Relaxed structures from a DFT study of interstitial H near the interface of HfO2 on Ga-terminated GaAs(001)

They can include metastable forms and reference structures, such as a clean host or a free molecule. Learned potentials proposed many of the starting structures, and made any amorphous part.

A periodic cell (As40Ga48H3Hf38O87, charge +1), relaxed in r2SCAN:
216
Lattice="11.3358 0 0 0 11.3358 0 0.2078 -0.655 27.7449" pbc="T T T"
Ga 8.354 0.4 0.205
Ga 5.505 8.31 0.214
Ga 3.367 10.847 0.163
Ga 5.936 2.726 0.398
Ga 11.078 3.07 0.352
Ga 2.518 5.54 0.432
Ga 0.402 8.165 0.559
Ga 8.693 5.598 0.753
As 7.262 9.758 1.483
As 4.327 1.33 1.591
As 9.963 1.393 1.748
As 4.222 6.87 1.739
As 1.674 9.837 1.745
As 1.359 4.067 1.893
As 7.167 4.168 1.93
As 10.133 7.041 2.008
Ga 6.082 0.116 2.786
Ga 0.13 11.251 3.088
Ga 2.927 2.675 3.175
Ga 5.704 5.599 3.228
Ga 2.828 8.263 3.189
Ga 8.61 8.522 3.191
Ga 8.613 2.748 3.276
Ga 0.09 5.532 3.387
H 4.99 10.496 3.955
As 1.496 1.286 4.593
As 7.185 1.293 4.623
As 4.311 4.136 4.605
As 7.167 7.033 4.581
As 10.058 9.879 4.594
As 9.976 4.132 4.731
As 1.507 6.946 4.745
As 4.113 9.566 4.828
Ga 8.62 -0.111 6.045
Ga 5.731 2.725 6.02
Ga 2.817 -0.108 6.122
Ga 0.091 2.691 6.064
Ga 2.938 5.523 6.105
Ga 8.529 5.582 6.062
Ga 5.791 8.324 6.126
Ga 0.058 8.412 6.066
As 4.337 1.293 7.429
As 7.173 9.825 7.446
As 10.004 1.301 7.493
As 1.502 4.103 7.464
As 7.14 4.131 7.484
As 4.341 6.941 7.528
As 9.968 6.987 7.451
As 1.447 9.79 7.546
Ga 11.396 5.536 8.829
Ga 5.75 -0.105 8.871
Ga 2.951 2.716 8.862
Ga 8.587 2.719 8.913
Ga 2.91 8.372 8.944
Ga 8.553 8.393 8.869
Ga 11.374 -0.115 8.965
Ga 5.748 5.54 8.958
As 1.557 1.318 10.274
As 7.157 1.284 10.311
As 4.317 4.112 10.331
As 10.009 4.169 10.302
As 1.474 6.884 10.273
As 7.162 7.013 10.324
As 4.36 9.825 10.304
As 9.901 9.796 10.317
Ga 11.33 8.297 11.598
Ga 2.96 -0.076 11.724
Ga 5.757 2.707 11.728
Ga 0.192 2.78 11.653
Ga 8.592 5.604 11.718
Ga 8.459 -0.184 11.815
Ga 2.876 5.499 11.768
Ga 5.76 8.442 11.774
As 10.081 1.329 12.908
As 1.492 9.685 12.861
As 7.161 4.209 13.121
As 4.319 6.986 13.071
As 4.371 1.346 13.203
As 9.946 6.997 13.18
As 1.503 4.088 13.274
As 7.042 9.782 13.376
Ga 11.172 10.874 14.078
Ga 8.589 2.625 14.246
Ga 2.763 8.289 14.403
Ga 5.566 5.476 14.492
Ga 0.256 5.814 14.498
Ga 5.987 0.295 14.739
Ga 3.253 2.969 14.664
Ga 8.697 8.49 14.713
O 7.558 1.272 14.912
O 9.817 9.944 14.951
O 1.614 6.972 15.064
O 4.279 4.378 15.319
H 3.309 9.279 15.464
O 0.597 -0.16 15.737
O 9.05 2.963 16.031
O 3.133 1.989 16.178
O 5.931 6.077 16.198
O 11.11 5.413 16.265
O 8.203 7.792 16.382
O 5.845 0.775 16.545
O 10.864 8.082 16.497
O 5.455 9.087 16.815
Hf 1.688 0.881 17.045
Hf 7.848 1.448 17.014
Hf 10.493 10.163 16.957
O 0.77 2.729 17.144
Hf 1.361 6.967 17.13
O 3.43 7.234 17.141
O 8.776 -0.209 17.203
O 3.369 -0.244 17.295
Hf 10.411 3.796 17.282
Hf 4.221 5.241 17.27
Hf 6.4 7.575 17.493
O 2.19 5.112 17.617
O 1.633 8.964 17.752
Hf 3.726 9.218 17.848
Hf 9.7 7.323 17.918
Hf 4.581 1.413 18.015
O 11.389 0.255 18.192
O 4.076 3.475 18.287
O 9.246 5.299 18.293
O 9.205 2.313 18.548
O 6.594 2.051 18.601
O 5.322 6.096 18.718
O 10.29 9.147 18.755
Hf 1.969 3.537 18.857
O 0.186 6.912 18.876
O 7.893 7.825 18.918
O 2.472 1.527 18.98
O 11.265 3.866 19.19
O 5.012 8.511 19.346
O 4.936 0.135 19.471
Hf 0.873 8.965 19.66
Hf 10.593 1.126 19.84
O 2.544 7.333 20.033
O 2.732 10.062 20.004
Hf 9.626 4.715 20.182
Hf 7.657 2.129 20.301
O 8.822 0.453 20.423
Hf 4.517 6.773 20.547
O 2.281 4.592 20.569
O 0.222 10.735 20.655
O 7.718 4.128 20.829
Hf 4.88 10.014 20.812
Hf 7.931 8.069 20.861
O 0.808 1.875 21.04
Hf 2.337 0.444 21.095
O 9.73 2.752 21.072
O 9.27 6.55 21.087
O 5.04 4.772 21.288
O 6.773 9.704 21.328
O 6.446 6.826 21.351
O 11.157 5.093 21.532
Hf 1.455 6.392 21.476
O 0.457 8.177 21.514
O 9.259 9.412 21.629
O 3.521 2.177 21.692
O 6.752 1.185 21.836
O 4.378 8.354 21.971
O 4.125 -0.103 22.21
Hf 3.407 4.065 22.209
Hf 8.087 -0.36 22.279
Hf 11.272 3.129 22.43
Hf 6.689 4.98 22.411
O 3.232 6.221 22.421
Hf 11.086 9.87 22.613
O 1.621 10.777 22.732
O 9.923 0.214 23.14
Hf 10.049 6.324 23.071
O 1.649 3.896 23.209
O 7.992 6.277 23.329
Hf 4.727 1.463 23.372
O 9.92 4.254 23.536
O 0.696 6.429 23.518
O 6.383 3.097 23.559
O 10.121 8.326 23.722
Hf 4.174 7.65 23.852
O 0.359 1.987 24.014
O 5.572 5.67 24.039
O 7.714 10.281 24.109
O 3.924 3.426 24.179
O 3.006 1.125 24.509
O 2.308 8.31 24.516
O 4.374 9.774 24.459
O 6.07 8.02 24.553
Hf 2.439 10.401 24.662
O 5.929 0.73 24.823
O 11.513 10.234 24.761
Hf 10.575 0.721 25.118
Hf 1.939 2.93 25.062
O 3.351 6.14 25.236
O 9.157 2.172 25.298
Hf 7.152 2.384 25.291
O 9.64 6.302 25.288
Hf 7.415 6.548 25.278
Hf 6.204 9.872 25.291
Hf 1.406 6.589 25.399
O 7.78 4.419 25.517
Hf 9.878 4.267 25.555
O 0.629 4.586 25.577
Hf 9.909 8.804 25.614
Hf 4.759 4.709 25.661
O 8 8.365 26.135
O 0.53 1.808 26.448
O 11.434 7.931 26.548
O 9.605 10.69 26.461
O 5.751 3.084 26.618
O 3.112 3.875 26.65
O 2.463 10.623 26.598
O 5.864 6.248 26.687
O 7.322 0.933 27.211
O 5.098 9.268 27.178
H 8.225 5.942 27.504
O 1.777 6.31 27.519
O 10.041 3.746 27.575

A periodic cell (As40Ga48H3Hf38O87, charge +1), relaxed in r2SCAN:
216
Lattice="11.3358 0 0 0 11.3358 0 0.2078 -0.655 27.7449" pbc="T T T"
Ga 8.314 0.381 0.219
Ga 5.523 8.324 0.214
Ga 3.359 10.868 0.159
Ga 5.917 2.709 0.4
Ga 11.058 3.069 0.356
Ga 2.508 5.55 0.428
Ga 0.383 8.169 0.551
Ga 8.676 5.595 0.756
As 7.199 9.787 1.522
As 4.318 1.332 1.59
As 9.939 1.389 1.741
As 4.223 6.876 1.727
As 1.656 9.84 1.73
As 1.34 4.086 1.884
As 7.155 4.156 1.928
As 10.117 7.049 2.004
Ga 5.825 -0.06 2.963
Ga 2.906 2.676 3.135
Ga 0.116 11.26 3.07
Ga 5.678 5.578 3.216
Ga 2.855 8.287 3.176
Ga 8.6 8.554 3.164
Ga 8.586 2.724 3.279
Ga 0.097 5.559 3.383
As 4.164 10.023 4.346
As 1.463 1.321 4.576
As 7.149 1.261 4.595
As 4.308 4.108 4.595
As 7.202 6.992 4.553
As 10.06 9.881 4.586
As 9.98 4.129 4.705
As 1.536 6.972 4.733
H 5.178 9.353 5.283
Ga 2.847 -0.061 6.04
Ga 8.624 -0.088 6.012
Ga 5.759 2.712 6.01
Ga 0.082 2.71 6.057
Ga 2.941 5.506 6.068
Ga 8.567 5.557 6.061
Ga 0.078 8.423 6.052
Ga 6.042 8.095 6.34
As 4.35 1.295 7.417
As 9.993 6.99 7.442
As 10.011 1.302 7.485
As 1.513 4.105 7.458
As 7.153 4.13 7.481
As 4.322 6.92 7.536
As 1.502 9.81 7.487
As 7.228 9.844 7.483
Ga 0.078 5.539 8.825
Ga 0.079 -0.111 8.928
Ga 5.743 -0.101 8.877
Ga 2.964 2.713 8.853
Ga 8.601 2.718 8.911
Ga 2.917 8.402 8.938
Ga 8.605 8.384 8.898
Ga 5.767 5.526 8.969
As 1.57 1.321 10.267
As 7.169 1.283 10.306
As 4.326 4.107 10.331
As 10.022 4.171 10.297
As 1.492 6.893 10.263
As 7.177 7.012 10.327
As 4.372 9.825 10.311
As 9.947 9.81 10.314
Ga 0.203 2.782 11.648
Ga 11.353 8.299 11.603
Ga 2.968 -0.072 11.725
Ga 5.771 2.705 11.729
Ga 8.606 5.601 11.722
Ga 8.478 -0.183 11.809
Ga 2.89 5.506 11.764
Ga 5.775 8.44 11.779
As 10.094 1.333 12.907
As 1.508 9.689 12.869
As 7.17 4.209 13.123
As 4.33 6.988 13.073
As 4.38 1.347 13.201
As 9.958 7 13.178
As 1.515 4.094 13.265
As 7.059 9.783 13.371
Ga 11.179 10.874 14.079
Ga 8.597 2.623 14.246
Ga 2.776 8.289 14.412
Ga 5.574 5.475 14.496
Ga 0.267 5.815 14.497
Ga 5.996 0.295 14.735
Ga 3.258 2.971 14.661
Ga 8.706 8.486 14.719
O 7.569 1.267 14.908
O 9.824 9.944 14.949
O 1.62 6.976 15.066
O 4.283 4.379 15.317
H 3.327 9.28 15.467
O 0.599 -0.16 15.738
O 9.052 2.964 16.03
O 3.131 1.988 16.17
O 5.932 6.078 16.201
O 11.118 5.409 16.258
O 8.201 7.794 16.385
O 5.847 0.78 16.538
O 10.859 8.079 16.498
O 5.454 9.09 16.821
Hf 1.688 0.884 17.046
Hf 7.851 1.448 17.014
Hf 10.496 10.164 16.958
O 0.772 2.732 17.145
Hf 1.36 6.969 17.134
O 3.429 7.237 17.143
O 8.778 -0.21 17.199
O 3.369 -0.242 17.288
Hf 10.413 3.799 17.282
Hf 4.22 5.241 17.272
Hf 6.396 7.577 17.5
O 2.19 5.114 17.621
O 1.63 8.967 17.751
Hf 9.696 7.328 17.926
Hf 3.725 9.223 17.855
Hf 4.582 1.41 18.012
O 11.388 0.258 18.192
O 4.075 3.473 18.284
O 9.245 5.302 18.29
O 9.204 2.312 18.544
O 6.593 2.049 18.598
O 5.318 6.094 18.719
O 10.29 9.151 18.757
Hf 1.967 3.537 18.86
O 0.183 6.912 18.877
O 7.888 7.831 18.923
O 2.474 1.527 18.98
O 11.262 3.869 19.189
O 5.008 8.507 19.349
O 4.945 0.116 19.453
Hf 0.873 8.967 19.663
Hf 10.586 1.124 19.84
O 2.535 7.338 20.032
O 2.728 10.066 20.002
Hf 9.62 4.714 20.181
Hf 7.652 2.128 20.302
O 8.815 0.451 20.423
Hf 4.508 6.771 20.549
O 2.276 4.596 20.568
O 0.217 10.737 20.655
O 7.711 4.128 20.829
Hf 4.875 10.014 20.814
Hf 7.921 8.067 20.868
O 0.8 1.878 21.038
Hf 2.326 0.444 21.099
O 9.722 2.75 21.069
O 9.265 6.551 21.083
O 5.03 4.77 21.29
O 6.435 6.822 21.349
O 6.764 9.701 21.341
O 11.148 5.09 21.532
Hf 1.444 6.392 21.475
O 0.449 8.18 21.514
O 9.25 9.413 21.631
O 3.509 2.18 21.692
O 6.747 1.185 21.834
O 4.368 8.354 21.969
O 4.117 -0.099 22.204
Hf 3.397 4.067 22.214
Hf 8.08 -0.359 22.285
Hf 11.26 3.125 22.435
Hf 6.678 4.974 22.413
O 3.221 6.222 22.419
Hf 11.075 9.871 22.616
O 1.611 10.777 22.733
O 9.915 0.218 23.14
Hf 10.039 6.323 23.071
O 1.636 3.894 23.209
O 7.981 6.278 23.322
Hf 4.714 1.467 23.375
O 9.908 4.253 23.535
O 0.686 6.428 23.515
O 6.367 3.092 23.561
O 10.111 8.325 23.722
Hf 4.164 7.651 23.851
O 0.346 1.985 24.019
O 5.563 5.67 24.038
O 7.714 10.284 24.118
O 3.911 3.428 24.181
O 2.994 1.127 24.508
O 6.062 8.024 24.544
O 2.295 8.311 24.513
O 4.361 9.774 24.456
Hf 2.427 10.401 24.662
O 5.916 0.726 24.819
O 11.498 10.237 24.762
Hf 10.561 0.721 25.128
Hf 1.926 2.932 25.065
O 3.341 6.141 25.232
O 9.143 2.173 25.299
Hf 7.138 2.38 25.297
O 9.623 6.3 25.285
Hf 7.401 6.549 25.273
Hf 6.192 9.874 25.291
Hf 1.395 6.592 25.396
O 7.764 4.419 25.513
Hf 9.863 4.267 25.555
O 0.616 4.588 25.577
Hf 9.889 8.81 25.614
Hf 4.751 4.711 25.664
O 7.982 8.364 26.139
O 0.515 1.809 26.452
O 11.415 7.931 26.54
O 9.588 10.689 26.473
O 5.739 3.084 26.621
O 3.101 3.88 26.648
O 2.446 10.623 26.594
O 5.854 6.254 26.684
O 7.303 0.926 27.204
O 5.09 9.276 27.173
H 8.211 5.939 27.508
O 1.77 6.322 27.515
O 10.025 3.748 27.574

A periodic cell (As40Ga48H3Hf38O87, charge +1), relaxed in r2SCAN:
216
Lattice="11.3358 0 0 0 11.3358 0 0.2078 -0.655 27.7449" pbc="T T T"
Ga 8.324 0.375 0.216
Ga 5.514 8.32 0.222
Ga 3.368 10.871 0.162
Ga 5.926 2.708 0.413
Ga 11.065 3.063 0.355
Ga 2.511 5.533 0.424
Ga 0.379 8.157 0.553
Ga 8.681 5.593 0.752
As 7.221 9.799 1.507
As 4.337 1.314 1.612
As 9.941 1.391 1.744
As 4.189 6.869 1.724
As 1.643 9.847 1.716
As 1.346 4.071 1.89
As 7.154 4.17 1.934
As 10.116 7.042 2.009
Ga 5.865 -0.058 2.985
Ga 2.944 2.687 3.136
Ga 0.096 11.233 3.065
Ga 5.696 5.618 3.222
Ga 2.806 8.305 3.173
Ga 8.579 8.526 3.171
Ga 8.595 2.739 3.275
Ga 0.099 5.551 3.38
H 5.322 8.755 3.546
As 4.499 9.691 4.406
As 1.493 1.292 4.55
As 7.171 1.281 4.602
As 4.311 4.14 4.596
As 7.191 7.011 4.611
As 10.033 9.882 4.587
As 9.992 4.124 4.711
As 1.524 6.968 4.736
Ga 8.612 -0.083 6.037
Ga 5.767 2.74 5.985
Ga 0.045 8.413 6.029
Ga 0.097 2.706 6.064
Ga 2.953 5.54 6.09
Ga 8.56 5.564 6.06
Ga 5.807 8.374 6.104
Ga 2.666 0.092 6.284
As 4.386 1.316 7.437
As 9.983 6.991 7.448
As 10.017 1.309 7.489
As 1.519 4.117 7.455
As 7.152 4.137 7.483
As 4.356 6.977 7.496
As 1.458 9.765 7.53
As 7.194 9.838 7.453
Ga 0.074 5.545 8.826
Ga 5.774 -0.115 8.888
Ga 2.957 2.74 8.871
Ga 8.598 2.727 8.912
Ga 5.764 5.57 8.932
Ga 2.942 8.371 8.948
Ga 8.567 8.395 8.867
Ga 11.384 -0.098 8.964
As 1.571 1.326 10.273
As 7.172 1.293 10.313
As 4.341 4.136 10.319
As 10.02 4.178 10.299
As 1.488 6.892 10.268
As 7.174 7.021 10.324
As 4.369 9.832 10.312
As 9.919 9.798 10.312
Ga 11.345 8.302 11.601
Ga 2.97 -0.068 11.731
Ga 5.772 2.722 11.724
Ga 0.199 2.789 11.652
Ga 8.603 5.61 11.719
Ga 8.474 -0.178 11.815
Ga 2.889 5.507 11.765
Ga 5.773 8.445 11.777
As 10.093 1.336 12.91
As 1.504 9.691 12.866
As 7.172 4.218 13.124
As 4.329 6.991 13.072
As 4.383 1.36 13.196
As 9.956 7.004 13.18
As 1.514 4.098 13.267
As 7.054 9.786 13.374
Ga 11.177 10.875 14.08
Ga 8.597 2.629 14.248
Ga 2.774 8.293 14.41
Ga 5.574 5.482 14.498
Ga 0.265 5.82 14.499
Ga 5.995 0.303 14.732
Ga 3.259 2.975 14.662
Ga 8.703 8.49 14.723
O 7.57 1.272 14.907
O 9.822 9.947 14.95
O 1.621 6.978 15.066
O 4.284 4.383 15.317
H 3.329 9.282 15.463
O 0.599 -0.16 15.738
O 9.052 2.967 16.032
O 3.132 1.989 16.168
O 5.931 6.084 16.203
O 11.117 5.411 16.259
O 8.201 7.798 16.388
O 5.846 0.786 16.534
O 10.862 8.082 16.498
O 5.455 9.095 16.827
Hf 1.687 0.886 17.044
Hf 7.851 1.451 17.015
Hf 10.495 10.165 16.959
O 0.775 2.734 17.142
Hf 1.365 6.972 17.135
O 3.433 7.241 17.149
O 8.778 -0.208 17.199
O 3.366 -0.241 17.28
Hf 10.415 3.8 17.284
Hf 4.221 5.242 17.273
Hf 6.394 7.579 17.506
O 2.192 5.116 17.622
O 1.634 8.969 17.753
Hf 9.698 7.327 17.924
Hf 3.728 9.23 17.863
Hf 4.582 1.406 18.01
O 11.388 0.26 18.191
O 4.076 3.472 18.282
O 9.249 5.302 18.293
O 9.203 2.313 18.546
O 6.592 2.043 18.602
O 5.322 6.089 18.722
O 10.291 9.151 18.756
Hf 1.971 3.537 18.86
O 0.186 6.914 18.875
O 7.891 7.827 18.925
O 2.477 1.525 18.977
O 11.265 3.866 19.19
O 4.947 0.094 19.435
O 5.014 8.499 19.352
Hf 0.874 8.963 19.664
Hf 10.589 1.123 19.841
O 2.538 7.334 20.036
O 2.731 10.062 20.002
Hf 9.623 4.711 20.183
Hf 7.655 2.126 20.303
O 8.818 0.449 20.423
O 2.281 4.593 20.569
Hf 4.512 6.765 20.552
O 0.221 10.734 20.655
O 7.715 4.124 20.832
Hf 4.88 10.008 20.816
Hf 7.924 8.062 20.871
O 0.804 1.875 21.038
Hf 2.329 0.44 21.101
O 9.726 2.747 21.07
O 9.268 6.547 21.087
O 5.036 4.764 21.294
O 6.768 9.697 21.341
O 6.438 6.817 21.354
O 11.153 5.087 21.534
Hf 1.448 6.389 21.479
O 0.452 8.176 21.515
O 9.254 9.41 21.63
O 3.513 2.175 21.69
O 6.746 1.18 21.832
O 4.37 8.35 21.971
O 4.124 -0.1 22.2
Hf 3.401 4.061 22.214
Hf 8.084 -0.363 22.284
Hf 11.264 3.122 22.435
Hf 6.683 4.969 22.419
O 3.226 6.217 22.423
Hf 11.079 9.867 22.617
O 1.617 10.77 22.733
O 9.919 0.212 23.14
Hf 10.042 6.318 23.075
O 1.641 3.891 23.209
O 7.984 6.273 23.327
Hf 4.723 1.463 23.375
O 9.91 4.247 23.535
O 0.69 6.425 23.518
O 6.375 3.084 23.565
O 10.114 8.322 23.722
Hf 4.166 7.645 23.854
O 0.35 1.98 24.016
O 5.568 5.661 24.045
O 7.712 10.282 24.116
O 3.919 3.422 24.181
O 2.998 1.122 24.504
O 6.063 8.017 24.548
O 2.3 8.305 24.52
O 4.365 9.77 24.453
Hf 2.432 10.396 24.664
O 5.917 0.722 24.826
O 11.504 10.232 24.761
Hf 10.565 0.717 25.126
Hf 1.933 2.924 25.063
O 3.345 6.135 25.239
O 9.148 2.167 25.299
Hf 7.142 2.375 25.306
O 9.629 6.293 25.285
Hf 7.405 6.543 25.279
Hf 6.194 9.867 25.291
Hf 1.397 6.583 25.4
O 7.768 4.412 25.519
Hf 9.868 4.26 25.556
O 0.619 4.58 25.574
Hf 9.895 8.806 25.614
Hf 4.755 4.706 25.67
O 7.989 8.361 26.133
O 0.52 1.803 26.451
O 11.42 7.925 26.54
O 9.595 10.687 26.469
O 5.741 3.079 26.631
O 3.1 3.866 26.644
O 2.458 10.629 26.595
O 5.859 6.251 26.69
O 7.316 0.933 27.211
O 5.09 9.274 27.173
H 8.222 5.939 27.501
O 1.76 6.302 27.519
O 10.031 3.742 27.576

A periodic cell (As40Ga48H3Hf38O87, charge +1), relaxed in r2SCAN:
216
Lattice="11.3358 0 0 0 11.3358 0 0.2078 -0.655 27.7449" pbc="T T T"
Ga 8.313 0.373 0.225
Ga 5.529 8.323 0.208
Ga 3.389 10.874 0.157
Ga 5.915 2.695 0.417
Ga 11.051 3.052 0.354
Ga 2.479 5.509 0.405
Ga 0.355 8.157 0.536
Ga 8.67 5.584 0.753
As 7.207 9.774 1.527
As 4.338 1.295 1.637
As 4.225 6.818 1.682
As 1.639 9.853 1.708
As 9.938 1.378 1.752
As 1.335 4.058 1.89
As 7.15 4.157 1.938
As 10.111 7.036 2.004
Ga 2.6 8.055 2.968
Ga 5.874 11.253 3.012
Ga 0.104 11.251 3.106
Ga 2.916 2.663 3.152
Ga 5.693 5.588 3.243
Ga 8.586 8.524 3.176
Ga 8.597 2.737 3.284
Ga 0.07 5.526 3.381
H 3.781 8.99 3.989
As 1.49 1.296 4.588
As 7.176 1.288 4.617
As 4.308 4.116 4.603
As 7.16 7.042 4.58
As 10.031 9.883 4.595
As 9.965 4.133 4.731
As 1.491 6.934 4.766
As 4.584 10.047 4.774
Ga 5.764 2.732 6.024
Ga 2.875 -0.058 6.093
Ga 8.624 -0.071 6.054
Ga 0.104 2.715 6.063
Ga 2.978 5.53 6.1
Ga 8.537 5.603 6.061
Ga 5.846 8.405 6.12
Ga 0.058 8.451 6.062
As 9.986 7.007 7.448
As 4.357 1.335 7.452
As 10.027 1.326 7.495
As 1.522 4.129 7.461
As 7.156 4.157 7.485
As 4.367 7.001 7.485
As 1.5 9.816 7.501
As 7.226 9.852 7.486
Ga 0.079 5.559 8.827
Ga 0.082 -0.094 8.94
Ga 5.77 -0.081 8.88
Ga 8.605 2.742 8.914
Ga 2.969 2.753 8.875
Ga 5.764 5.588 8.933
Ga 2.931 8.396 8.927
Ga 8.594 8.412 8.893
As 1.578 1.34 10.272
As 7.178 1.309 10.314
As 4.341 4.158 10.323
As 10.027 4.191 10.3
As 1.496 6.91 10.264
As 7.18 7.034 10.325
As 4.375 9.843 10.301
As 9.948 9.824 10.316
Ga 11.359 8.318 11.603
Ga 2.978 -0.058 11.722
Ga 5.776 2.74 11.72
Ga 0.207 2.798 11.65
Ga 8.607 5.622 11.719
Ga 8.485 -0.163 11.81
Ga 2.894 5.528 11.767
Ga 5.775 8.461 11.773
As 10.1 1.349 12.913
As 1.516 9.706 12.87
As 7.178 4.229 13.125
As 4.335 7.008 13.077
As 4.389 1.372 13.19
As 9.962 7.017 13.177
As 1.52 4.109 13.265
As 7.061 9.8 13.368
Ga 11.182 10.885 14.078
Ga 8.6 2.639 14.248
Ga 2.777 8.303 14.414
Ga 5.576 5.488 14.494
Ga 0.268 5.827 14.495
Ga 5.998 0.313 14.726
Ga 3.261 2.98 14.658
Ga 8.704 8.499 14.716
O 7.573 1.282 14.908
O 9.826 9.953 14.95
O 1.623 6.985 15.066
O 4.287 4.387 15.316
H 3.321 9.288 15.479
O 0.601 -0.155 15.74
O 9.054 2.973 16.034
O 3.132 1.993 16.167
O 5.937 6.082 16.203
O 11.121 5.417 16.259
O 8.205 7.803 16.385
O 5.848 0.789 16.532
O 10.865 8.086 16.498
O 5.461 9.094 16.82
Hf 1.691 0.888 17.044
Hf 7.852 1.455 17.012
Hf 10.497 10.169 16.956
O 0.775 2.736 17.145
Hf 1.366 6.973 17.132
O 3.436 7.239 17.145
O 8.781 -0.202 17.2
O 3.37 -0.238 17.285
Hf 10.417 3.807 17.281
Hf 4.225 5.243 17.27
Hf 6.4 7.579 17.499
O 2.194 5.117 17.62
O 1.637 8.968 17.754
Hf 3.732 9.227 17.849
Hf 9.701 7.332 17.922
Hf 4.585 1.41 18.009
O 11.391 0.262 18.193
O 4.077 3.474 18.282
O 9.248 5.305 18.291
O 9.202 2.316 18.55
O 6.592 2.048 18.6
O 5.324 6.093 18.721
O 10.293 9.155 18.756
Hf 1.97 3.538 18.856
O 0.187 6.916 18.877
O 7.892 7.83 18.924
O 2.477 1.528 18.98
O 11.264 3.87 19.19
O 5.01 8.504 19.348
O 4.951 0.106 19.444
Hf 0.875 8.966 19.661
Hf 10.587 1.123 19.84
O 2.538 7.333 20.035
O 2.73 10.065 20.006
Hf 9.62 4.71 20.179
Hf 7.653 2.124 20.301
O 8.815 0.448 20.424
Hf 4.51 6.767 20.546
O 2.275 4.592 20.568
O 0.22 10.735 20.658
O 7.711 4.123 20.83
Hf 4.876 10.011 20.812
Hf 7.921 8.063 20.869
O 0.8 1.874 21.04
Hf 2.324 0.439 21.102
O 9.722 2.747 21.071
O 9.265 6.546 21.086
O 5.03 4.764 21.291
O 6.764 9.695 21.346
O 6.436 6.816 21.352
O 11.148 5.086 21.534
Hf 1.444 6.389 21.473
O 0.452 8.177 21.514
O 9.252 9.41 21.628
O 3.511 2.174 21.693
O 6.744 1.18 21.835
O 4.369 8.349 21.969
O 4.12 -0.103 22.203
Hf 3.394 4.061 22.211
Hf 8.082 -0.364 22.284
Hf 11.258 3.12 22.434
Hf 6.678 4.967 22.412
O 3.22 6.216 22.423
Hf 11.078 9.865 22.615
O 1.615 10.768 22.738
O 9.917 0.212 23.138
Hf 10.037 6.315 23.071
O 1.636 3.886 23.209
O 7.981 6.266 23.323
Hf 4.722 1.462 23.371
O 9.906 4.245 23.537
O 0.685 6.423 23.515
O 6.369 3.083 23.569
O 10.108 8.318 23.719
Hf 4.164 7.644 23.849
O 0.342 1.976 24.017
O 5.564 5.659 24.043
O 7.728 10.274 24.121
O 3.914 3.419 24.178
O 2.996 1.118 24.508
O 6.064 8.015 24.536
O 2.297 8.302 24.518
O 4.361 9.766 24.455
Hf 2.429 10.393 24.666
O 5.92 0.714 24.819
O 11.496 10.229 24.764
Hf 10.556 0.712 25.126
Hf 1.927 2.915 25.057
O 3.341 6.129 25.239
O 9.14 2.165 25.301
Hf 7.135 2.371 25.309
O 9.618 6.292 25.286
Hf 7.4 6.537 25.273
Hf 6.198 9.863 25.284
Hf 1.394 6.581 25.392
O 7.76 4.409 25.521
Hf 9.862 4.26 25.556
O 0.612 4.579 25.576
Hf 9.879 8.807 25.608
Hf 4.751 4.699 25.663
O 7.975 8.358 26.14
O 0.512 1.796 26.451
O 11.411 7.925 26.529
O 9.586 10.682 26.477
O 5.732 3.071 26.635
O 3.093 3.854 26.634
O 2.459 10.618 26.603
O 5.855 6.249 26.685
O 7.306 0.924 27.214
O 5.102 9.274 27.167
H 8.211 5.934 27.506
O 1.754 6.304 27.52
O 10.023 3.737 27.576
